## W$_{2}$Mo$_{7}$Pt$_{3}$ (No. 6)
r²SCAN-L results
average DOS within approximately ±0.4 eV of the Fermi level: 0.828 states/eV per atom

## Th2S2SeH2 (R-3m), sheet, 1 layer
HSEsol results
theoretical lowest direct bandgap: 3.818 eV
orientationally averaged effective hole mass (harmonic average): 0.821 m_e

## PtAg2 (P2/m)
r²SCAN+SOC results
average DOS within approximately ±0.4 eV of the Fermi level: 0.398 states/eV per atom

## Zr$_{2}$Co$_{2}$Al (010) surface (No. 71), film 15.6 angstroms in thickness
DFT-HSE06 results
theoretical E$_{g}$: 0.00 eV

## LaZrSbO6 (P312)
DFT-HSE06 results
lattice constant a: 5.401 Å
lattice parameter c: 5.146 Å
ρ$_{calc}$: 5.720 g/cm^3
mean distance to the closest neighbouring atom: 2.052 Å
minimum atomic pair distance r$_{min}$: 1.986 Å

## Ta3Si (P1), Ti substituting for Ta (4-fold site), 1 in 24
DFT-PBEsol results
remark: doubtful: it relaxed to a cell whose proportions differ from the given one's by over 8%
average DOS within approximately ±0.4 eV of the Fermi level: 0.678 states/eV per atom

## YNi2Al2 (I4/mmm), (100) surface, 5.9 Å film
DFT-r2SCAN results
average DOS within approximately ±0.2 eV of the Fermi level: 0.612 states/eV per atom

## Sc$_{2}$CF$_{2}$ (No. 166)
r²SCAN+D3(BJ) results
conduction-band effective mass: 0.68 m_e

## Pd$_{2}$NiTe$_{6}$ (10-10) surface (No. 162), film 6.0 angstroms in thickness
DFT-r2SCAN results
theoretical E$_{g}$: 0.00 eV

## BaMg$_{2}$Ge$_{2}$, (100) surface slab, thickness t ≈ 9 Å
optB86b-vdW results
vacuum work function: 3.32 eV

## Ta$_{2}$V$_{3}$Mo (No. 166), neutral Mo on the vanadium site (Mo$_{V}$), 24 atoms/cell
DFT-r2SCAN results
average outward displacement of the defect's nearest neighbors: 0.020 Å
maximum displacement of a host atom from its unrelaxed position: 0.028 Å

## B$_{4}$PAs$_{2}$Sb (No. 25), N-for-P substitution (N$_{P}$), substituted fraction x = 1/8
DFT-PBEsol results
theoretical widest DOS gap near the Fermi level E$_{F}$: 0.467 eV
theoretical energy of the lowest unoccupied state relative to the highest occupied state: 0.467 eV

## ordered Mg$_{0.4}$Cd$_{0.2}$Zn$_{0.4}$S (100) surface (No. 119), film 7.8 angstroms in thickness
r²SCAN+D3(BJ)-ATM results
electron affinity: 3.45 eV

## Cd$_{4}$LaGd$_{3}$Pd$_{8}$ (No. 221)
DFT-PBEsol results
ρ$_{calc}$: 10.30 g/cm^3
mean distance to the closest neighbouring atom: 2.896 Å
lattice constant a: 6.754 Å
mean interatomic distance between lanthanum and its 14 nearest neighbouring atoms: 3.152 Å
mean interatomic distance between gadolinium and its 14 nearest neighbouring atoms: 3.108 Å

## InGa2Te3 (C2/m), sheet, 2 layers
HSE06+D3 results
cleavage energy: 0.19 J/m^2

## CaPdNiP$_{2}$ (100) surface (No. 119), film 4.0 angstroms in thickness
DFT-PBEsol results
vacuum work function: 3.81 eV

## NbPd$_{2}$ (110) surface (No. 139), film 7.1 angstroms in thickness
DFT-PBEsol results
average DOS within approximately ±0.2 eV of the Fermi level: 0.796 states/eV per atom

## ordered CdTe$_{0.125}$Se$_{0.5}$S$_{0.375}$ (No. 8)
SevenNet-l3i5 (machine-learned potential) results
Hill shear modulus: 13.88 GPa
isotropic Young's modulus in the Voigt–Reuss–Hill (VRH) scheme: 37.91 GPa
highest Γ-point phonon frequency of the simulation cell: 248.6 cm^-1
alloy formation enthalpy from the Pmc21 parent compounds Cd$_{2}$SeS and Cd$_{2}$TeSe: 8.620 meV/atom
isotropic Poisson ratio (VRH): 0.365
speed of sound (longitudinal, polycrystalline): 3.580 km s⁻¹

## Ag$_{3}$Br$_{2}$Cl$_{2}$ (No. 2), I-for-Br substitution (I$_{Br}$), substituted fraction x = 1/10
DFT-HSE06 results
substitution energy E$_{sub}$: 0.15 eV

## ordered ZnSiP$_{1.5}$Sb$_{0.5}$ (No. 5)
DFT-HSE06 results
E$_{f}$: -0.26 eV per atom

## Au$_{5}$Zn$_{2}$Al$_{2}$ (010) surface (No. 12), film 4.4 angstroms in thickness
DFT-r2SCAN results
average DOS within approximately ±0.2 eV of the Fermi level: 0.280 states/eV per atom

## NbAu$_{2}$Ag (11-20) surface (No. 160), film 5.8 angstroms in thickness
DFT-r2SCAN results
mean distance to the closest neighbouring atom: 2.711 Å
distance between the top and bottom atomic planes of the slab: 4.293 Å
minimum atomic pair distance r$_{min}$: 2.584 Å

## CaZn2Si2 (I4/mmm), Al substituting for Si, 1 in 10
DFT-HSE06 results
substitution energy E$_{sub}$: -0.05 eV

## W3VS5Se3 (Pm), neutral W vacancy (site 3 of 3), 24-atom cell, from the pure elements
rVV10 results
energy of formation: 4.59 eV